compound, symmetry, functional, result
Co4Si, I4/m, r2SCAN meta-GGA, unscreened free-carrier plasma energy ħω_p 6.38 eV; minimum unscreened ħω_p over polarizations 6.25 eV; position of the lowest plasmon resonance 20.20 eV; quasi-static Q_LSPR (−ε1/ε2) at 633 nm 0.37; solar absorptance αs (opaque) 32 %; VLT (10 nm film) 24 %
La₆IrP₂Se₃, "C2/m, No. 12", r2SCAN+rVV10, unscreened free-carrier plasma energy ħω_p 2.07 eV; minimum unscreened ħω_p over polarizations 1.42 eV; position of the lowest plasmon resonance 11.83 eV; solar absorptance αs (opaque) 65 %; VLT (10 nm film) 57 %; width of the photon-energy range with hyperbolic dispersion 0.00 eV
BaCaSn₂, "Cmcm, No. 63", r2SCAN meta-GGA, unscreened free-carrier plasma energy ħω_p 1.82 eV; minimum unscreened ħω_p over polarizations 1.69 eV; position of the lowest plasmon resonance 11.37 eV; solar absorptance αs (opaque) 57 %; VLT (10 nm film) 23 %; width of the photon-energy range with hyperbolic dispersion 0.00 eV
Mg₃In₂Bi, "P4/mmm, No. 123", r2SCAN meta-GGA, unscreened free-carrier plasma energy ħω_p 8.31 eV; minimum unscreened ħω_p over polarizations 6.65 eV; position of the lowest plasmon resonance 11.80 eV; quasi-static Q_LSPR (−ε1/ε2) at 633 nm 0.57; solar absorptance αs (opaque) 18 %; VLT (10 nm film) 13 %
Rh₂NbGa, "I4/mmm, No. 139", r2SCAN meta-GGA, unscreened free-carrier plasma energy ħω_p 3.32 eV; minimum unscreened ħω_p over polarizations 2.41 eV; position of the lowest plasmon resonance 14.64 eV; solar absorptance αs (opaque) 45 %; VLT (10 nm film) 17 %; width of the photon-energy range with hyperbolic dispersion 0.00 eV
Zr₄Al₃, "P6/mmm, No. 191", r2SCAN meta-GGA, unscreened free-carrier plasma energy ħω_p 3.92 eV; minimum unscreened ħω_p over polarizations 3.30 eV; position of the lowest plasmon resonance 16.34 eV; quasi-static Q_LSPR (−ε1/ε2) at 633 nm 0.16; solar absorptance αs (opaque) 39 %; VLT (10 nm film) 20 %
Hf2Cu2Al3, Cmcm, r2SCAN meta-GGA, unscreened free-carrier plasma energy ħω_p 3.28 eV; minimum unscreened ħω_p over polarizations 2.70 eV; position of the lowest plasmon resonance 16.19 eV; solar absorptance αs (opaque) 42 %; VLT (10 nm film) 20 %; width of the photon-energy range with hyperbolic dispersion 0.00 eV
Sr₃Rh₂Sn₄, "C2/m, No. 12", r2SCAN meta-GGA, unscreened free-carrier plasma energy ħω_p 2.79 eV; minimum unscreened ħω_p over polarizations 2.10 eV; position of the lowest plasmon resonance 11.77 eV; solar absorptance αs (opaque) 50 %; VLT (10 nm film) 34 %; width of the photon-energy range with hyperbolic dispersion 0.00 eV
La₂Pd₃Cu, "Pmm2, No. 25", r2SCAN meta-GGA, unscreened free-carrier plasma energy ħω_p 3.51 eV; minimum unscreened ħω_p over polarizations 3.18 eV; position of the lowest plasmon resonance 9.61 eV; solar absorptance αs (opaque) 47 %; VLT (10 nm film) 25 %; width of the photon-energy range with hyperbolic dispersion 0.00 eV
AgZn₂, "Cmcm, No. 63", r2SCAN meta-GGA, unscreened free-carrier plasma energy ħω_p 8.45 eV; minimum unscreened ħω_p over polarizations 7.66 eV; position of the lowest plasmon resonance 9.69 eV; quasi-static Q_LSPR (−ε1/ε2) at 633 nm 0.64; solar absorptance αs (opaque) 24 %; VLT (10 nm film) 22 %
Sc₄ZrN₄, "I4/m, No. 87", r2SCAN meta-GGA, unscreened free-carrier plasma energy ħω_p 3.33 eV; minimum unscreened ħω_p over polarizations 2.57 eV; position of the lowest plasmon resonance 13.89 eV; quasi-static Q_LSPR (−ε1/ε2) at 633 nm 0.34; solar absorptance αs (opaque) 54 %; VLT (10 nm film) 62 %
InGa6Al, Amm2, r2SCAN meta-GGA, unscreened free-carrier plasma energy ħω_p 10.28 eV; minimum unscreened ħω_p over polarizations 9.05 eV; position of the lowest plasmon resonance 13.36 eV; quasi-static Q_LSPR (−ε1/ε2) at 633 nm 2.4; solar absorptance αs (opaque) 9 %; VLT (10 nm film) 10 %